DFT results

1. second intermediate in the aqueous cleavage of the Si-N bond of Si(OH)F2-NHSiH3 (a cluster model of silicon nitride) by F⁻, 3 further explicit waters, etchant at 1 mol/L, associative path; at this point: adduct: ωB97M-V/SMD//B3LYP-D4 Si-N Wiberg bond order (bond to the leaving group) 0.42, intrinsic atomic orbital charge on the central Si 1.94 e, intrinsic atomic orbital charge on the leaving N -0.96 e
2. third transition state in the aqueous cleavage of the Si-N bond of SiH(NH2)2-NHSiH3 (a cluster model of hydrogen-rich nitride or polysilazane) by H3PO4, 3 further explicit waters, etchant at 1 mol/L, associative path; at this point: Si-O forms and H transfer: ωB97M-V/SMD//B3LYP-D4 Si-N Wiberg bond order (bond to the leaving group) 0.68, intrinsic atomic orbital charge on the central Si 1.48 e, intrinsic atomic orbital charge on the leaving N -1.19 e, Si-O Wiberg bond order (forming bond) 0.43
3. the seventh intermediate in the aqueous cleavage of the Si-N bond of SiH(NH2)2-NHSiH3 (a cluster model of hydrogen-rich nitride or polysilazane) by water (helped by H3PO4), 3 further explicit waters, etchant at 1 mol/L, associative path; at this point: adduct: ωB97M-V/SMD//B3LYP-D4 Si-N Wiberg bond order (bond to the leaving group) 0.43, intrinsic atomic orbital charge on the central Si 1.52 e, intrinsic atomic orbital charge on the leaving N -0.95 e, Si-O Wiberg bond order (new bond) 0.75
4. fifth intermediate in the aqueous cleavage of the Si-N bond of Si(NH2)F2-NHSiH3 (a cluster model of silicon nitride) by water, 3 further explicit waters, in pure water, associative path; at this point: adduct: ωB97M-V/SMD//B3LYP-D4 Si-N Wiberg bond order (bond to the leaving group) 0.44, intrinsic atomic orbital charge on the central Si 1.88 e, intrinsic atomic orbital charge on the leaving N -0.94 e
5. the third intermediate in the aqueous cleavage of the Si-N bond of Si(NH2)3-N(SiH3)2 (a cluster model of silicon nitride) by HF, 3 further explicit waters, etchant at 1 mol/L, associative path; at this point: adduct: ωB97M-V/SMD//B3LYP-D4 Si-N Wiberg bond order (bond to the leaving group) 0.58, intrinsic atomic orbital charge on the central Si 1.75 e, intrinsic atomic orbital charge on the leaving N -1.31 e
6. fourth intermediate in the aqueous cleavage of the Si-N bond of SiH2(NH2)-NHSiH3 (a cluster model of hydrogen-rich nitride or polysilazane) by HF with H3O⁺, 3 further explicit waters, etchant at 1 mol/L, its parts already together, associative path; at this point: adduct: ωB97M-V/SMD//B3LYP-D4 Si-N Wiberg bond order (bond to the leaving group) 0.42, intrinsic atomic orbital charge on the central Si 1.33 e, intrinsic atomic orbital charge on the leaving N -0.93 e
7. the fourth transition state in the aqueous cleavage of the Si-N bond of Si(NH2)2(OH)-NHSiH3 (a cluster model of silicon nitride) by two HF, 3 further explicit waters, etchant at 1 mol/L, its parts already together, associative path; at this point: H transfer: ωB97M-V/SMD//B3LYP-D4 Si-N Wiberg bond order (bond to the leaving group) 0.52, intrinsic atomic orbital charge on the central Si 1.85 e, intrinsic atomic orbital charge on the leaving N -1.03 e
8. third transition state in the aqueous cleavage of the Si-N bond of Si(NH2)3-NHSiH3 (a cluster model of silicon nitride) by HF with H3PO4, 3 further explicit waters, etchant at 1 mol/L, its parts already together, associative path; at this point: Si-O forms: ωB97M-V/SMD//B3LYP-D4 Si-N Wiberg bond order (bond to the leaving group) 0.81, intrinsic atomic orbital charge on the central Si 1.79 e, intrinsic atomic orbital charge on the leaving N -1.16 e, Si-O Wiberg bond order (forming bond) 0.10
9. second transition state in the aqueous cleavage of the Si-N bond of Si(OSiH3)2(NH2)-NHSiH3 (a cluster model of silicon oxynitride) by HF, 3 further explicit waters, etchant at 1 mol/L, associative path; at this point: Si-O forms: ωB97M-V/SMD//B3LYP-D4 Si-N Wiberg bond order (bond to the leaving group) 0.71, intrinsic atomic orbital charge on the central Si 1.83 e, intrinsic atomic orbital charge on the leaving N -1.20 e, Si-O Wiberg bond order (forming bond) 0.14
10. TS2 of aqueous Si-N scission by NH2O⁻ (silicon nitride modeled as the cluster Si(NHSiH3)2F-NHSiH3), 3 further explicit waters, etchant at 1 mol/L, associative path; at this point: H transfer: ωB97M-V/SMD//B3LYP-D4 Si-N Wiberg bond order (bond to the leaving group) 0.50, intrinsic atomic orbital charge on the central Si 1.76 e, intrinsic atomic orbital charge on the leaving N -1.03 e
11. intermediate minimum along the reaction coordinate for Si–N scission by HF in the water-solvated SiCN model cluster Si(CH2SiH3)(OH)2-NHSiH3, 3 further explicit waters, etchant at 1 mol/L, associative path; at this point: adduct: ωB97M-V/SMD//B3LYP-D4 Si-N Wiberg bond order (bond to the leaving group) 0.36, intrinsic atomic orbital charge on the central Si 1.81 e, intrinsic atomic orbital charge on the leaving N -0.94 e, Si-F Wiberg bond order (new bond) 0.51
12. first transition state in the aqueous cleavage of the Si-N bond of SiH2(NH2)-NHSiH3 (a cluster model of hydrogen-rich nitride or polysilazane) by F⁻, 3 further explicit waters, etchant at 1 mol/L, associative path; at this point: Si-F forms: ωB97M-V/SMD//B3LYP-D4 Si-N Wiberg bond order (bond to the leaving group) 0.81, intrinsic atomic orbital charge on the central Si 1.23 e, intrinsic atomic orbital charge on the leaving N -1.19 e, Si-F Wiberg bond order (forming bond) 0.03
13. fourth intermediate in the aqueous cleavage of the Si-N bond of Si(NH2)3-NHSiH3 (a cluster model of silicon nitride) by H3PO4, 3 further explicit waters, etchant at 1 mol/L, associative path; at this point: adduct: ωB97M-V/SMD//B3LYP-D4 Si-N Wiberg bond order (bond to the leaving group) 0.43, intrinsic atomic orbital charge on the central Si 1.73 e, intrinsic atomic orbital charge on the leaving N -0.93 e, Si-O Wiberg bond order (new bond) 0.63
14. sixth transition state in the aqueous cleavage of the Si-N bond of Si(NH2)3-N(SiH3)2 (a cluster model of silicon nitride) by acid hydrolysis with H3O⁺, 3 further explicit waters, etchant at 1 mol/L, associative path; at this point: Si-N breaks: ωB97M-V/SMD//B3LYP-D4 Si-N Wiberg bond order (bond to the leaving group) 0.16, intrinsic atomic orbital charge on the central Si 1.76 e, intrinsic atomic orbital charge on the leaving N -1.13 e
15. intermediate IM2 in the attack of H3PO4 on Si(NH2)3-N(CH3)SiH3 (a molecular model of SiCN) leading to Si–N cleavage in water, 3 further explicit waters, etchant at 1 mol/L, associative path; at this point: adduct: ωB97M-V/SMD//B3LYP-D4 Si-N Wiberg bond order (bond to the leaving group) 0.46, intrinsic atomic orbital charge on the central Si 1.74 e, intrinsic atomic orbital charge on the leaving N -0.78 e, Si-O Wiberg bond order (new bond) 0.70
16. second transition state in the aqueous cleavage of the Si-N bond of Si(NH2)3-NH2 (a cluster model of silicon nitride) by H3PO4 with H3O⁺, 3 further explicit waters, etchant at 1 mol/L, its parts already together, associative path; at this point: 4 H transfers: ωB97M-V/SMD//B3LYP-D4 Si-N Wiberg bond order (bond to the leaving group) 0.66, intrinsic atomic orbital charge on the central Si 1.76 e, intrinsic atomic orbital charge on the leaving N -0.90 e